Calculated properties

crystal  space group  case  method  result
GaAlNP  Pmm2, No. 25  under biaxial strain of -1% in the (001) plane  PBE  first-shell P bond distance (max.) 2.312 Å; ε⊥ (normal to the (001) plane) 1.061 %
In₂GaAlAs₃P  Cm, No. 8  under biaxial strain of +2.4% in the (001) plane  PBEsol  first-shell P bond distance (max.) 2.576 Å; ε⊥ (normal to the (001) plane) -2.036 %
GaAl₅N₃P₃  Cm, No. 8  under biaxial strain of +0.5% in the (001) plane  PBEsol  first-shell P bond distance (max.) 2.441 Å; ε⊥ (normal to the (001) plane) -0.400 %
BaFe2P2I2  Immm  -0.5% uniaxial strain along [100]  PBEsol  first-shell P bond distance (max.) 2.091 Å; mean ε_trans 0.200 %
Ga2AsP  Cm  +1% uniaxial strain along [001]  PBEsol  first-shell P bond distance (max.) 2.385 Å; mean ε_trans -0.161 %
β-NbPO₅  Pnma, No. 62  -  PBEsol  first-shell P bond distance (max.) 1.542 Å
In₂Al₂PAs₃  Cm, No. 8  ε_[010] = -2.4%, uniaxial  PBEsol  first-shell P bond distance (max.) 2.557 Å; mean ε_trans 0.650 %
MnPS₃  C2/m, No. 12  under biaxial strain of +1% in the (001) plane  rev-vdW-DF2  first-shell P bond distance (max.) 2.206 Å; ε⊥ (normal to the (001) plane) -0.396 %
BiPO₄  Cmcm, No. 63  at p = 12 GPa  PBEsol  first-shell P bond distance (max.) 1.538 Å; volume change -9.525 %
WP2  C2/m  -1.5% uniaxial strain along [010]  PBEsol  first-shell P bond distance (max.) 2.785 Å; mean ε_trans 0.288 %
SbGa₂P₂As  Imm2, No. 44  under biaxial strain of -3% in the (100) plane  PBE  first-shell P bond distance (max.) 2.376 Å; ε⊥ (normal to the (100) plane) 1.779 %
indium gallium aluminum phosphide In₄GaAlP₆  Cm, No. 8  ε_[100] = -3%, uniaxial  PBEsol  first-shell P bond distance (max.) 2.527 Å; mean ε_trans 1.050 %